Q: What does PBEsol give for neutral Ge on the Pd site (Ge_Pd) in PdHfGe (P6_3mc) (36-atom cell, chemical potentials of the pure elements)?
A: The energy of formation is 2.2 eV.

Q: What does PBEsol give for BaSbAs (P2_1/m)?
A: The mean atomic volume is 31 Å³ per atom.